DFT results

Cu2ZnHfS4 (I-4, no. 82), -1% uniaxial strain along [110] by DFT (PBEsol) => mean atomic volume 19.2 Å³ per atom